{"formula": "Sc-doped wurtzite AlN with Sc on 16.7% of cation sites", "case": "stress-free, one quasi-random Al40Sc8N48 cell, uniform polarization reversal through the layered hexagonal structure", "xc": "r2SCAN+rVV10", "remark": "not checked against measurements", "energy barrier for polarization reversal [meV per formula unit]": 149.4, "reaction energy of polarization switching, E_final − E_initial, without dopant rearrangement [meV per formula unit]": 1.1}
{"formula": "La,Ti-codoped polar orthorhombic (Pca2_1) Hf0.5Zr0.5O2 with La on 12.5% and Ti on 6.25% of the cation sites and compensating vacancies on 3.12% of the O sites", "case": "stress-free, one quasi-random Hf13Zr13La4Ti2O62 cell, uniform polarization reversal with oxygen crossing the cation planes, through Pbcm", "xc": "r2SCAN+rVV10", "remark": "not checked against measurements; includes an atom's hop to another site", "energy barrier for polarization reversal [meV per formula unit]": 180.5, "reaction energy of polarization switching, E_final − E_initial, without dopant rearrangement [meV per formula unit]": 17.3, "spontaneous polarisation along c, taken as half the switched charge [μC/cm2]": 74.7}